Simulation summary

crystal, symmetry, case, functional, result
BrC2IY2, -, "two-dimensional (2D) nanosheet, +1.5% uniaxial strain in its plane, at right angles to a shortest lattice vector", DFT-PBE, in-plane transverse strain -0.121 %
trigonal BeCdSSe, "P3m1, no. 156", -, DFT-PBE, hole effective mass (harmonic mean over directions) 0.383 mₑ